1. gaseous Rh(PF3)3⁺, singlet, cation of: tris(trifluorophosphine)rhodium: ωB97X-D3(BJ) shortest centre–ligand Rh–P bond distance 2.118 Å, largest Rh–P separation between centre and ligand 2.278 Å, smallest P–Rh–P bond angle 89 °, θ$_{max}$(P–Rh–P) 178 °